Simulation summary

Crystal	Symmetry	Method	Magnetic moment per atom [Bohr magnetons per atom]
Sr2Au3Bi	Pmmn	r²SCAN	0.00
Cd<sub>8</sub>Te<sub>7</sub>S	F-43m	r2SCAN+rVV10	0.00
CdSnSbP	Cc	r2SCAN+rVV10	0.00
Bi6IrO12	R-3	r²SCAN	0.00
CsCl-type CoGa	-	OFR2	0.00
BaHfS3	Pnma	r2SCAN+rVV10	0.00
YScN<sub>2</sub>	R-3m	r2SCANh	0.00
HfVIr	Cmcm	r²SCAN	0.00
L12 ZrIr3	Pm-3m	r²SCAN	0.00
Li<sub>4</sub>CoMn<sub>3</sub>(PO<sub>4</sub>)<sub>4</sub>	Pm	r2SCAN+U	0.07
AgGeSiP<sub>3</sub>	Cm	r2SCANh	0.00
CuCrSbO<sub>6</sub>	P4<sub>2</sub>nm	r2SCANh	0.00
Mg<sub>2</sub>GeSiN<sub>4</sub>	I-4	r²SCAN	0.00
CdAlSbTe	R3m	r²SCAN	0.00
PbGe<sub>3</sub>	P-4m2	r²SCAN	0.00
Sr<sub>2</sub>ZrPt<sub>7</sub>Ge<sub>3</sub>	I-4m2	r²SCAN	0.00